Simulation summary

- free-standing (001) slab of polar orthorhombic (Pca21) ZrO2 with 6 cation layers, polar axis along c, 1×2 supercell (53 Å²) with 2 OH⁻ adsorbed on the positive surface and 2 H⁺ on the negative surface, 1 Mg substituting for Zr and 1 oxygen vacancy, dopants in the outermost cation layer of the negative polar surface: LDA on r²SCAN+rVV10 geometries (remark: not checked against measurements) magnesium dissolution energy (rock-salt MgO in, monoclinic ZrO2 out) -0.126 eV per Mg
- M-phase (P21/c) Hf0.5Zr0.5O2 (-111) film with 6 layers of metal ions and vacuum on both sides, Hf/Zr alternating planes, bare surfaces, 1 Mg_Hf and 1 V_O per 44 Å² cell, dopants in the central layers: LDA on r²SCAN+rVV10 geometries (remark: not checked against measurements) magnesium dissolution energy (rock-salt MgO in, monoclinic HfO2 out) 2.097 eV per Mg, absolute difference in vacuum-level step between the doped and undoped films 0.14 eV